r²SCAN, for the best-conducting or the mean polarisation gives Y2AuSi3 (Fmmm) (remark: above a zero of ε1 at 0.86 eV that is too damped to count) an energy of the lowest-lying plasmon mode for the most conducting or the mean polarization of 15.60 eV.

full matrix elements in PBEsol, on HSE06's bands predicts that tetragonal NaCd$_2$InTe$_4$ (I$\bar{4}$2m) has an electron mobility μ$_e$ (full matrix elements) of 650 cm²/(V s).

r²SCAN+rVV10 predicts that a tetragonal AgAlSnSe$_4$(211) slab (I$\bar{4}$) has a γ$_{surf}$ of 0.59 J m⁻².

RPBE gives the (114) surface of Ni5Zn2Si (I4/mmm) (remark: on (114), next to Ni) a dissociation barrier of adsorbed H$_2$ (RPBE) of 0.10 eV, a RPBE transition-state energy for H$_2$ dissociation of -0.02 eV and a RPBE dissociative adsorption energy of H$_2$ (adjacent fragments) of -1.22 eV.

r2SCAN meta-GGA predicts that the (10-10) surface of Fe10Al6B (P-31m) has a γ$_{surf}$ of 2.11 J m⁻².

Boltzmann equation in r²SCAN predicts that tetragonal ordered Mg$_{0.5}$Cd$_{0.5}$Se (P$\bar{4}$m2) has a Wigner coherence term as a fraction of the total lattice thermal conductivity at 300 K (r2SCAN, Boltzmann transport) of 0.78 %, a ratio of maximum to minimum directional lattice thermal conductivity at 300 K from the Boltzmann transport equation with the r2SCAN functional of 1.21, a minimum over directions of the lattice thermal conductivity κ$_l$ at 300 K from r2SCAN Boltzmann transport of 6.63 W/m·K, a mean relative phonon linewidth at 300 K (BTE, r2SCAN) of 1.11 % and an orientation-averaged phonon thermal conductivity at 300 K from r²SCAN Boltzmann transport calculations of 7.57 W/m·K.

r2SCAN meta-GGA gives tetragonal Cu$_2$InGaS$_4$ (I$\bar{4}$2m) a shear modulus of 32 GPa and a Young's modulus of 86 GPa.

r²SCANh gives InAl2N3 (Cmc21) a computed E$_g$^dir of 2.69 eV, a computed E$_g$ (with SOC) of 2.69 eV, a crystal density of 4.93 g/cm³ and a ΔE vs. competing phases of 72 meV atom⁻¹.